Computed values

compound, symmetry, system, functional, result
RbHIBr, No. 6, -, r2SCAN+rVV10 shifted to the HSE06 gap, "n (λ = 589 nm, E at 37° to c) 1.64; refractive index n_b at 589 nm 1.65; n(589 nm) at 45° from the a axis 2.06"
Hf3Ni2Zn3, No. 189, -, DFT (r2SCAN), unscreened free-electron (Drude) plasma energy 4.23 eV; lowest bare plasma energy over all polarisations 3.39 eV; lowest bulk plasmon energy 15.37 eV; plasmonic figure of merit −ε′/ε″ at 633 nm 0.15; opaque-surface solar absorptance α_sol 41 %; T_lum (film thickness 10 nm) 23 %
CrMnIrSi, F-43m, -, DFT (r2SCAN), d ln μ/d ln V of the magnetic moment μ 1.43; bulk modulus 200 GPa
Co2ZnAl, P4/mmm, -, DFT (r2SCAN), avg. Bader charge (Co) -1.06 e; avg. Bader charge (Zn) 0.13 e; avg. Bader charge (Al) 1.99 e
Ca2HgUS6, No. 146, -, r2SCAN+rVV10, electric field gradient (EFG) V_zz at uranium nuclei -4.59 ×10²¹ V/m²; EFG asymmetry (U) 0.00
InAlSe2, No. 8, -, r2SCAN+rVV10, electron mass in a direction 11° away from the perpendicular to the b–c plane 0.13 m_0; effective mass of electrons along the crystallographic b axis 0.37 m_0; electron effective mass at 11° from the c axis 0.50 m_0
lithium bisulfate, No. 14, -, r2SCAN+rVV10, C46 -8.3 GPa
CaLa2Sb2, P4/mbm, -, r2SCAN+rVV10, C11 93.4 GPa; C12 26.7 GPa; C13 36.4 GPa; C33 105 GPa; C44 39.4 GPa; C66 35.4 GPa
Bi2InSe4Cl, No. 12, -, r2SCAN+rVV10, C44 21.2 GPa; C55 14.2 GPa; C66 35.0 GPa; C15 12.3 GPa; C25 8.2 GPa; C35 20.3 GPa
La2RhIr3Si4, No. 115, -, DFT (r2SCAN), unscreened free-electron (Drude) plasma energy 4.02 eV; lowest bare plasma energy over all polarisations 3.27 eV; lowest bulk plasmon energy 15.20 eV; opaque-surface solar absorptance α_sol 49 %; T_lum (film thickness 10 nm) 31 %; width of the energy range where the principal components of Re ε differ in sign 0.00 eV
Sr2PtAg3Sn4, P-4m2, 119Sn Mössbauer spectrum, DFT (r2SCAN), average Mössbauer isomer shift (IS) referenced to CaSnO3 or SnO2 2.00 mm/s
NaCdInCl6, No. 163, -, r2SCAN+rVV10, in-plane (ab) hole effective mass 8.7 m_0; hole effective mass along [001] 6.4 m_0
Mo5CrGa2, P-4m2, -, DFT (r2SCAN), mean Mo Bader volume 15.7 Å^3; mean Cr Bader volume 11.7 Å^3; mean Ga Bader volume 13.8 Å^3
holmium nickel borocarbide, No. 139, -, DFT (r2SCAN), perceptual lightness L* 76; a* 4; CIE 1976 b* coordinate -1; C* 4
Tl2InPaCl8, P2/m, -, r2SCAN+rVV10, m_h* (4° from c) 0.85 m_0; m_h* (∥ b) 6.1 m_0; hole effective mass at 4° from the a* axis 6.1 m_0
Y8CuAl3, No. 186, -, DFT (r2SCAN), magnitude of C_Q(Al) 3.18 MHz; highest-frequency Al NQR line 0.875 MHz